Simulation summary

Formula, Method, Breaking O-C bond distance at the TS [Å], TS imaginary mode frequency with a frozen slab (absolute value) [cm-1], "q_ads(TS), net Bader charge [e]", ΔZPE‡ (forward) [eV]
cyclo[CH(O)CHCHCHCH]_ads → Cp_ads + O_ads on the (111) facet of Cu, rev-vdW-DF2, 1.87, 436, -0.85, -0.04